{"formula": "Ta8Ni3C", "sg": "P422", "xc": "r²SCAN+rVV10", "atomic volume [A^3/atom]": 15}
{"formula": "NaSc2NbO6", "sg": "R3", "xc": "DFT-PBEsol", "atomic volume [A^3/atom]": 12}
{"formula": "GeSnC3", "sg": "R-3m, #166", "xc": "optB88-vdW", "atomic volume [A^3/atom]": 13}
{"formula": "LaCdSi", "sg": "Cmcm", "xc": "DFT-r2SCAN", "atomic volume [A^3/atom]": 25}
{"formula": "SnCuRhZr", "sg": "F-43m, #216", "xc": "MACE-MPA-0 (machine-learned potential)", "atomic volume [A^3/atom]": 17}
{"formula": "VNO2F6", "sg": "Cmmm", "case": "at 1 GPa", "xc": "r²SCAN+D3(BJ)", "atomic volume [A^3/atom]": 12}
{"formula": "AlTi2", "sg": "I4/mcm, #140", "xc": "DFT-PBEsol", "atomic volume [A^3/atom]": 17}
{"formula": "In2NAs", "sg": "R3m, #160", "xc": "DFT-PBEsol", "atomic volume [A^3/atom]": 21}
{"formula": "ordered Ba0.25Sr0.75O", "sg": "Pm-3m, #221", "case": "(001)-plane biaxial strain: +2%", "xc": "DFT-r2SCAN", "atomic volume [A^3/atom]": 19}
{"formula": "Ti2NbSiC4", "sg": "P3m1, #156", "xc": "DFT-HSE06", "atomic volume [A^3/atom]": 13}
{"formula": "Ta6C5", "sg": "C2/m", "xc": "BEEF-vdW", "atomic volume [A^3/atom]": 12}
{"formula": "Na3Sr3P2Sb", "sg": "P-62m", "xc": "mBEEF", "atomic volume [A^3/atom]": 27}
{"formula": "Cu3ZnGa2", "sg": "P4/mmm", "xc": "DFT-HSE06", "atomic volume [A^3/atom]": 13}
{"formula": "BeK2Rb2P2", "sg": "R-3m, #166", "xc": "DFT-HSE06", "atomic volume [A^3/atom]": 34}
{"formula": "ZrAlSe", "sg": "P4/nmm", "xc": "PET-OMat-S (machine-learned potential)", "atomic volume [A^3/atom]": 20}
{"formula": "SnHfS4", "sg": "I-4, #82", "xc": "PET-MAD-S 1.6+D3(BJ) (machine-learned potential)", "atomic volume [A^3/atom]": 28}
{"formula": "ordered In0.25Ga0.75As0.5Sb0.5", "sg": "Amm2, #38", "xc": "optB88-vdW", "atomic volume [A^3/atom]": 28}
{"formula": "Cr6AlSi", "sg": "P4/mmm", "xc": "optB88-vdW", "remark": "doubtful", "atomic volume [A^3/atom]": 12}
{"formula": "SnPdSb2", "sg": "Cmmm, #65", "xc": "DFT-r2SCAN", "atomic volume [A^3/atom]": 25}
{"formula": "PbSnS2", "sg": "R-3m, #166", "xc": "DFT (LDA)", "atomic volume [A^3/atom]": 24}
{"formula": "MgSr2Ba", "sg": "P4/mmm, #123", "xc": "OFR2", "atomic volume [A^3/atom]": 47}
{"formula": "ordered In0.2Al0.8Sb0.8P0.2", "sg": "Cm, #8", "xc": "DFT-PBEsol", "atomic volume [A^3/atom]": 28}
{"formula": "Sn2AuAg2", "sg": "P3m1, #156", "xc": "SOGGA", "atomic volume [A^3/atom]": 21}
{"formula": "Mg4CuAg", "sg": "P4/mmm", "xc": "DFT-r2SCAN", "atomic volume [A^3/atom]": 18}